LaPdZn4Ge2 in P4/mmm, #123 / DFT (r2SCAN) / shear modulus 31 GPa / Young's modulus 83 GPa
cubic cesium silver bismuth bromide / DFT (r2SCAN) / net magnetic moment 0.00 μB/atom
vacancy-ordered double perovskite cesium zirconium chloride / PET-MAD, harmonic (on a structure that the potential relaxed and DFT didn't) / lowest optical phonon at Γ (negative if imaginary) by a learned potential 45 cm⁻¹ / highest phonon at Γ without the LO shift by a learned potential 318 cm⁻¹ / lowest phonon among the waves that double the cell (negative if imaginary) by a learned potential 22 cm⁻¹ / most imaginary phonon (negative, or 0 if there is none) by a learned potential 0 cm⁻¹ / top of the phonon spectrum by a learned potential 338 cm⁻¹ / mean phonon frequency by a learned potential 133 cm⁻¹
LuWB4 in Cmmm, #65 / DFT (r2SCAN) / density 10.84 g/cm³ / energy above competing phases 9 meV/atom / cohesive energy 6.81 eV/atom / states at Fermi level 0.05 per eV per atom
GaMoO3 in R32, #155 / r²SCAN+U / calculated least direct gap 2.68 eV
(NS2Cl4)2(SO4) in P1, #1 / r²SCAN+D4 / formation energy -0.34 eV/atom
MnVO3-I / r²SCAN+rVV10 / density 4.98 g/cm³ / energy above competing phases -5 meV/atom / cohesive energy 5.84 eV/atom
SnSb3 in R-3m, #166 / DFT (r2SCAN) / formation energy 0.01 eV/atom
Na2NiSiO4 in Pc, #7 / r²SCAN+U / largest atomic moment 1.66 μB / magnetisation 0.00 T / lead of parallel spins over the best other order -1 meV per magnetic atom
CsPbSn in C2, #5 / DFT (r2SCAN) / formation energy -0.27 eV/atom
BaPbGa2S6 in P1 / DFT (r2SCAN) / formation energy -0.99 eV/atom
VWSe2Cl2 in P3m1, #156 / r²SCAN+rVV10 / calculated band gap 1.40 eV
LaAg3F12 in R-3, #148 / DFT (r2SCAN) / formation energy -1.91 eV/atom
ordered Mg0.5Cd0.5S in Pna21, #33 / r²SCAN+rVV10 / volume 23.7 Å³/atom
manganese(III) fluoride (MnF3) in C2221, #20 / PBE+U / strongest infrared line 506 cm⁻¹ / strength of the strongest infrared line 420 km/mol per formula unit / strength per volume of all the infrared lines 30.16 km/mol per Å³ / share of the strongest infrared line in the strength of all 28 % / highest vibration at Γ, without the longitudinal shift 526 cm⁻¹
ScVSi in P4/nmm / DFT (r2SCAN) / volume 16.6 Å³/atom